DFT results

B3LYP-D4/C-PCM with no outer waters predicts that [Au(CH4N2S)(H2O)]+ in water (linear, singlet, ligand bound by 1 S; ligand, in any protonation state: thiourea) has a length of the O–H bond to the most positive H atom of 0.974 angstrom, a zero-point energy (ZPE) of 229.2 kJ/mol and a coordination number of the Au center of 2.